Simulation summary

calcium tetrafluoroborate in Pnma by r²SCAN → magnetization M 0.00 μB per atom
SrNiSi(110) surface in P2_13, slab: large by r²SCAN → meta-GGA (r2SCAN) adsorption energy for *H -0.82 eV, meta-GGA (r2SCAN) adsorption energy for *N -0.71 eV, hydrogen adsorption energy minus nitrogen adsorption energy with the r2SCAN meta-GGA functional -0.11 eV
FeNi3Pt2 in Cmmm by r²SCAN → incompressibility 224 GPa
Nb6Ni16Si7 in Fm-3m by r²SCAN → magnetization M 0.00 μB per atom
rhodium ditelluride in Pnma by r2SCAN+rVV10 → magnetization M 0.00 μB per atom
Zr30In5CBi18(10-12) surface in P-31m by r²SCAN → surface formation energy 1.13 J m⁻²
IrPt4Cu9Ga2(111) surface in I4/mmm by r²SCAN (remark: on (111), C next to Ir, H to Ir and Pt) → r2SCAN final-state (FS) energy of CH4 split into neighbouring adsorbates -0.24 eV
W3Pd in P4/nmm by r²SCAN → average volume per atom 15.6 Å³ per atom
wurtzite indium arsenide(10-13) surface in P6_3mc by r2SCAN+rVV10 → surface formation energy 0.76 J m⁻² [experimental value: InAs (F-43m): surface energy = 0.43 J/m² (single crystal, (110) face, indentation)]
Cs10LiBiCu4Nb4Te20 in C2 by HSE → calculated energy band gap 0.78 eV
Sn4Se3S5 in P3m1 by r2SCAN+rVV10 → magnetization M 0.00 μB per atom
Be3Al2F12 in R-3c by r²SCAN → calculated density 2.45 g/cc, formation energy with respect to competing phases 8 meV per atom, cohesive energy Ec 5.38 eV atom⁻¹